orthorhombic Ti3N2 (Cmc2_1, orthorhombic), non-spin-polarized by r²SCAN → heat of formation -1.67 eV atom⁻¹
hexagonal Cu3Si2Bi3 (P6_3/mmc, hexagonal) by r2SCAN+rVV10 → heat of formation 0.17 eV atom⁻¹